Simulation summary

Si5C3 (R3m), at 2 GPa | GGA-PBEsol | average DOS within approximately ±0.2 eV of the Fermi level 0.290 states/eV per atom